{"compound": "amorphous SiO2 with 4.1 OH/nm²", "system": "reaction O-H* + Hf(NMe2)4 → O-Hf(NMe2)3* + HNMe2 (Hf(NMe2)4 = tetrakis(dimethylamido)hafnium) at a full inhibitor layer of HCOOH (bound by HCOOH + OH* → CHO2* + H2O; 4.1 per nm²), less one molecule per cell,, 1.45 nm² cell", "method": "HSE06-D3(BJ)//r2SCAN+rVV10", "remark": "not checked against measurements; from a constrained structure, not a true saddle; one patch of a glass that a learned potential made; the slab has a lower form", "ΔE_TS (vs. separated reactants) [eV]": -0.83, "E_a from the adsorbed state [eV]": 0.16}
{"compound": "amorphous Al2O3 with 7.2 OH/nm²", "system": "reaction HexSH → C6H13S* + H* (by S-H scission; HexSH = hexanethiol), 1.11 nm² cell", "method": "HSE06-D3(BJ)//r2SCAN+rVV10", "remark": "r2SCAN+rVV10 missed its lab check on barriers; one patch of a glass that a learned potential made; the slab has a lower form", "ΔE_TS (vs. separated reactants) [eV]": -0.46}